Simulation summary

| Formula | Space group | Method | Site moments (U) [μB] |
|---|---|---|---|
| UPdSe3 | Pnma, orthorhombic | r²SCAN | 2.02 |